* free h-BN monolayer in vacuum, one impact of a neutral 25 eV Ar atom, incident along the normal, aimed at a point 0.1 Å from the middle of the widest gap between the top atoms, on a line that passes 1.35 Å from N at the top and 1.38 Å from B at the top, slab at 0 K: r2SCAN molecular dynamics (remark: one trajectory, not a mean) kinetic energy of the atoms that stay (at the run's end, after 172 fs) 12.50 eV, gain in potential energy (at the run's end, after 172 fs) 9.89 eV, energy carried off by the damping that stands for the surrounding solid (at the run's end, after 172 fs) 1.24 eV
* bare (0001) surface of β-Si₃N₄ in a reconstructed form, one impact of a neutral 25 eV N atom, incident along the normal, aimed at a point 0.1 Å from the highest Si atom, on a line that passes 0.10 Å from Si 0.6 Å below the top and 1.66 Å from N at the top, slab at 0 K: r2SCAN molecular dynamics (remark: one trajectory, not a mean) kinetic energy of the atoms that stay (at the run's end, after 248 fs) 4.50 eV, gain in potential energy (at the run's end, after 248 fs) 5.93 eV, energy carried off by the damping that stands for the surrounding solid (at the run's end, after 248 fs) 11.30 eV
* clean Si(100) (p(2×2), buckled dimers), one impact of a neutral 25 eV Kr atom, incident along the normal, aimed at a point 0.1 Å from the highest Si atom, on a line that passes 0.10 Å from Si at the top and 1.82 Å from Si 1.4 Å below the top, slab at 0 K: r2SCAN molecular dynamics (remark: one trajectory, not a mean) kinetic energy of the atoms that stay (at the run's end, after 610 fs) 5.07 eV, gain in potential energy (at the run's end, after 610 fs) 8.34 eV, energy carried off by the damping that stands for the surrounding solid (at the run's end, after 610 fs) 9.13 eV
* bare a-Al₂O₃ surface, one impact of a neutral 25 eV Ar atom, incident along the normal, aimed at a point 0.1 Å from the middle of the widest gap between the top atoms, on a line that passes 0.60 Å from O 1.6 Å below the top and 1.78 Å from Al 1.7 Å below the top, slab at 0 K: r2SCAN molecular dynamics (remark: the total energy wasn't well conserved; one trajectory, not a mean; a learned potential made the glass) kinetic energy of the atoms that stay (at the run's end, after 279 fs) 7.50 eV, gain in potential energy (at the run's end, after 279 fs) 7.71 eV, energy carried off by the damping that stands for the surrounding solid (at the run's end, after 279 fs) 7.29 eV